First-principles data

CuZn (Pm-3m), in tension along [111], other stresses relaxed by r2SCAN (remark: past the first instability in r2SCAN) → min. Cu-Zn distance at max. stress (neighbors defined at zero strain) 2.5 Å, maximum Cu–Zn bond length at peak stress (bonds as defined in the unstrained crystal) 2.97 Å, shortest Cu–Cu bond length at peak stress among bonds present in the unstrained crystal 3.03 Å, longest Cu–Cu bond length at peak stress (bonds as defined in the unstrained crystal) 3.03 Å, shortest Zn–Zn bond length at peak stress among bonds present in the unstrained crystal 3.03 Å, longest Zn–Zn bond length at peak stress (bonds as defined in the unstrained crystal) 3.03 Å